DFT results

According to r2SCAN, Zn3SnTe4 in I-42m has a wavenumber of the lowest-lying optical phonon at the Brillouin zone centre (negative if imaginary) of 28.75 cm-1.

According to SevenNet-l3i5 (machine-learned potential), ScPbO₂Cl in I4mm, #107 has a wavenumber of the lowest-lying optical phonon at the Brillouin zone centre (negative if imaginary) of -74.05 cm-1.

According to r2SCAN, SrBeSbH in P3m1, #156 (-1.5% [0001] uniaxial strain) has a wavenumber of the lowest-lying optical phonon at the Brillouin zone centre (negative if imaginary) of 124.8 cm-1.

According to r2SCAN, VRuAgAu in Pmmm, #47 (remark: doubtful) has a wavenumber of the lowest-lying optical phonon at the Brillouin zone centre (negative if imaginary) of 92.11 cm-1.